[DFT (r2SCAN)] HfO2 (Pca21), Sr on Hf's site next to Sr on Hf's site, in its lowest form at each charge (remark: the supercell may bias an open shell's anisotropy; not checked against measurements): formation energy shift per percent of tensile biaxial (001) strain, q = -1, at E_F = E_V = -457 meV/%, ∂E_form/∂ε for [100] uniaxial loading with free lateral relaxation, tensile strain positive, charge -1, Fermi energy at the VBM = -100 meV/%
[DFT (r2SCAN)] amorphous In-Zn-O with In:Zn = 2:1, In atom (bonded to 4 O; 3.61 Å from the defect) at an O vacancy holding one H (charge +1; as H on metal; the missing O was bonded to 3 In and 1 Zn; nearest metals In at 2.1 Å, In at 2.2 Å, In at 2.5 Å, Zn at 2.7 Å and In at 3.6 Å) (remark: such values missed their lab check, which had only other elements; a learned potential made the glass; includes a lasting rearrangement of the glass; the sign means little, as η is near 1): quadrupole coupling constant C_Q of ¹¹⁵In = -252 MHz, asymmetry η_Q of the quadrupole coupling tensor = 0.99